{"compound": "gaseous TiF4(OMe2)⁻", "system": "doublet, anion of: (dimethyl ether)tetrafluorotitanium", "method": "ωB97X-D3(BJ)", "max. Hirshfeld spin on any one F atom": 0.03, "Hirshfeld spin population on the dimethyl ether ligand": 0.01}
{"compound": "gaseous SnF3Cl⁻", "system": "doublet, anion of: chlorotrifluorotin", "method": "ωB97X-D3(BJ)", "max. Hirshfeld spin on any one F atom": 0.14, "integrated spin density on the Cl atom (Hirshfeld partitioning)": 0.24}
{"compound": "gaseous C2F5CN⁻", "system": "doublet, much stretched, anion of: pentafluoropropionitrile", "method": "ωB97X-D3(BJ)", "max. Hirshfeld spin on any one F atom": 0.28, "minimum Hirshfeld spin population on any C atom": 0.03, "max. Hirshfeld spin on any one C atom": 0.39, "integrated spin density on the N atom (Hirshfeld partitioning)": 0.20}
{"compound": "gaseous c-C3F6O⁺", "system": "doublet, rearranged, cation of: hexafluoropropylene oxide", "method": "ωB97X-D3(BJ)", "max. Hirshfeld spin on any one F atom": 0.14, "minimum Hirshfeld spin population on any C atom": 0.03, "max. Hirshfeld spin on any one C atom": 0.66, "integrated spin density on the O atom (Hirshfeld partitioning)": 0.06}
{"compound": "gaseous TaF4(OH)⁻", "system": "doublet, anion of: tetrafluoro(hydroxo)tantalum", "method": "ωB97X-D3(BJ)", "max. Hirshfeld spin on any one F atom": 0.05, "sum of Hirshfeld spin populations on O and H of the hydroxo ligand": 0.07}
{"compound": "gaseous SiF3Cl⁻", "system": "doublet, anion of: chlorotrifluorosilane", "method": "ωB97X-D3(BJ)", "max. Hirshfeld spin on any one F atom": 0.10, "integrated spin density on the Cl atom (Hirshfeld partitioning)": 0.21}
{"compound": "gaseous (SiF3)2O⁻", "system": "doublet, anion of: hexafluorodisiloxane", "method": "ωB97X-D3(BJ)", "remark": "the ion is at best metastable", "max. Hirshfeld spin on any one F atom": 0.11, "minimum Hirshfeld spin population on any Si atom": 0.07, "max. Hirshfeld spin on any one Si atom": 0.61, "integrated spin density on the O atom (Hirshfeld partitioning)": 0.14}
{"compound": "gaseous WF5(NH2)⁺", "system": "doublet, cation of: amidopentafluorotungsten", "method": "ωB97X-D3(BJ)", "max. Hirshfeld spin on any one F atom": 0.02, "Hirshfeld spin population of the amido group": 0.94}
{"compound": "gaseous RhHF2", "system": "name: difluorohydridorhodium", "method": "ωB97X-D3(BJ)", "max. Hirshfeld spin on any one F atom": 0.19}
{"compound": "gaseous SF5Br⁺", "system": "doublet, cation of: bromopentafluorosulfur", "method": "ωB97X-D3(BJ)", "max. Hirshfeld spin on any one F atom": 0.01, "integrated spin density on the Br atom (Hirshfeld partitioning)": 1.00}
{"compound": "gaseous SF2Cl", "system": "name: chlorodifluorosulfur", "method": "ωB97X-D3(BJ)", "max. Hirshfeld spin on any one F atom": 0.13, "integrated spin density on the Cl atom (Hirshfeld partitioning)": 0.24}
{"compound": "gaseous SnF3I⁻", "system": "doublet, anion of: trifluoroiodotin", "method": "ωB97X-D3(BJ)", "max. Hirshfeld spin on any one F atom": 0.11, "integrated spin density on the I atom (Hirshfeld partitioning)": 0.38}
{"compound": "gaseous NbF5(PH3)⁻", "system": "doublet, anion of: pentafluoro(phosphine)niobium", "method": "ωB97X-D3(BJ)", "max. Hirshfeld spin on any one F atom": 0.06, "Hirshfeld spin population of the coordinated phosphine": 0.06}
{"compound": "gaseous TaF4(OSiMe3)⁻", "system": "doublet, anion of: tetrafluoro(trimethylsiloxo)tantalum", "method": "ωB97X-D3(BJ)", "max. Hirshfeld spin on any one F atom": 0.04, "Hirshfeld spin population on the trimethylsiloxo ligand": 0.07}
{"compound": "gaseous AsF2Br⁻", "system": "doublet, anion of: bromodifluoroarsine", "method": "ωB97X-D3(BJ)", "max. Hirshfeld spin on any one F atom": 0.07, "integrated spin density on the Br atom (Hirshfeld partitioning)": 0.04}
{"compound": "gaseous C2F3I⁻", "system": "doublet, anion of: trifluoroiodoethylene", "method": "ωB97X-D3(BJ)", "max. Hirshfeld spin on any one F atom": 0.05, "minimum Hirshfeld spin population on any C atom": 0.01, "max. Hirshfeld spin on any one C atom": 0.43, "integrated spin density on the I atom (Hirshfeld partitioning)": 0.50}
{"compound": "gaseous (CF3)2CO⁻", "system": "doublet, anion of: hexafluoroacetone", "method": "ωB97X-D3(BJ)", "max. Hirshfeld spin on any one F atom": 0.03, "minimum Hirshfeld spin population on any C atom": 0.06, "max. Hirshfeld spin on any one C atom": 0.35, "integrated spin density on the O atom (Hirshfeld partitioning)": 0.40}
{"compound": "gaseous n-C3F7I⁺", "system": "doublet, cation of: heptafluoro-1-iodopropane", "method": "ωB97X-D3(BJ)", "max. Hirshfeld spin on any one F atom": 0.02, "Hirshfeld ρs per C atom": 0.00, "integrated spin density on the I atom (Hirshfeld partitioning)": 0.98}
{"compound": "gaseous WF5(NCO)⁻", "system": "doublet, anion of: pentafluoro(isocyanato)tungsten", "method": "ωB97X-D3(BJ)", "max. Hirshfeld spin on any one F atom": 0.06, "Hirshfeld spin population on the isocyanato ligand": 0.08}
{"compound": "gaseous IrF3(NH2)⁻", "system": "triplet, anion of: amidotrifluoroiridium", "method": "ωB97X-D3(BJ)", "max. Hirshfeld spin on any one F atom": 0.08, "Hirshfeld spin population of the amido group": 0.26}
{"compound": "gaseous MoF5(SMe)⁺", "system": "doublet, cation of: pentafluoro(methanethiolato)molybdenum", "method": "ωB97X-D3(BJ)", "max. Hirshfeld spin on any one F atom": 0.01, "Hirshfeld spin population on the methanethiolato ligand": 0.97}
{"compound": "gaseous RhF2(NH2)⁺", "system": "quartet, cation of: amidodifluororhodium", "method": "ωB97X-D3(BJ)", "remark": "a ground state's spin is unsure", "max. Hirshfeld spin on any one F atom": 0.28, "Hirshfeld spin population of the amido group": 0.84}
{"compound": "gaseous NbF4(NCO)⁻", "system": "doublet, anion of: tetrafluoro(isocyanato)niobium", "method": "ωB97X-D3(BJ)", "max. Hirshfeld spin on any one F atom": 0.05, "Hirshfeld spin population on the isocyanato ligand": 0.07}
{"compound": "gaseous CF3OCF=CF2⁺", "system": "doublet, cation of: perfluoro(methyl vinyl ether)", "method": "ωB97X-D3(BJ)", "max. Hirshfeld spin on any one F atom": 0.10, "minimum Hirshfeld spin population on any C atom": 0.01, "max. Hirshfeld spin on any one C atom": 0.35, "integrated spin density on the O atom (Hirshfeld partitioning)": 0.15}